We ran the Wannier-Mott model (on r2SCAN's masses and permittivity) on ordered Cd0.5Zn0.5Se (space group P-4m2, tetragonal) (remark: by the Wannier-Mott model) and found that its calculated binding energy of the exciton associated with the optical gap is 0.02 eV.